Calculated properties

Formula & Symmetry & System & Theory & ⟨δ⟩ relative to CaSnO3 or SnO2 [mm/s] \\
\hline
Rb2Li14Sn3O14 & Immm, No. 71 & 119Sn Mössbauer spectrum & r²SCAN & 0.24 \\